[r²SCAN0] dimolybdenum trisulfide (P2₁/m, No. 11): local spin moment on Mo = 0.49 μB
[PBE+U] molybdenum diiodide (Cmce, No. 64) (remark: it relaxed far from the starting structure): local spin moment on Mo = 3.08 μB
[DFT-PBE] Mo₅Ge₃ (P6₃/mcm, No. 193): local spin moment on Mo = 0.00 μB